At the HSE06+rVV10 on r2SCAN+rVV10 geometries level, one Hf atom on suspended single-layer h-BN with a 21.8° tilt GB made of 5-7 rings, N-N bonded (remark: the same calculation in r2SCAN+rVV10 missed its lab check) shows an adsorption energy at the most stable site, relative to the isolated atom (positive = bound) of 4.27 eV and an energy at the most stable site relative to an adatom on the pristine sheet of -3.50 eV. At the r2SCAN level, polar orthorhombic (Pca21) ZrO2 with Y on 3.12% of the cation sites and Cl on 1.56% of the anion sites (stress-free, one quasi-random Zr31YO63Cl cell) (remark: not checked against measurements) shows an average high-frequency dielectric constant ε$_∞$ of 5.03.